When an Ag interstitial defect (Ag_i) in ordered AlSb0.125As0.875 [No. 216] (atomically ordered alloy, each species in equilibrium with its pure elemental phase) is calculated with HSE06 (remark: a lower state may be missing; not checked against measurements), the midgap formation energy is 1.61 eV, the favored charge state for the Fermi level at the gap center is 1 e and the E_form at the VBM (q = +1) is 0.78 eV.
We ran rev-vdW-DF2 with HSE06 band edges on Ca on Si's site in Si2CN4 [Aea2] (with the pure elements as reservoirs) (remark: not converged with the cell's size; not checked against measurements) and found that its midgap formation energy is 1.50 eV and its favored charge state for the Fermi level at the gap center is -2 e.
We ran HSE06 on P substituting for S (P_S) in ordered ZnSe0.25S0.75 [No. 215] (atomically ordered alloy, each species in equilibrium with its pure elemental phase) (remark: not checked against measurements) and found that its midgap formation energy is 2.03 eV, its favored charge state for the Fermi level at the gap center is -1 e, its E_form at the VBM (q = 0) is 2.79 eV and its E_form at the VBM (q = -1) is 3.55 eV.
We ran r²SCAN+rVV10 with HSE06 band edges on Re substituting for Hf (Re_Hf) in 1T-HfS2 [No. 164] (chemical potentials referenced to the elemental phases) (remark: not checked against measurements) and found that its midgap formation energy is 4.87 eV and its favored charge state for the Fermi level at the gap center is 0.00 e.